First-principles data

1. cubic Ru (ruthenium) [#225], one-dimensional strain normal to (111), laterally clamped: RPBE (remark: not checked against measurements; in r2SCAN an instability sets in before the peak) σ_ideal (uniaxial strain, first true-stress peak) 47.7 GPa, critical engineering strain εc at peak tensile stress 18 %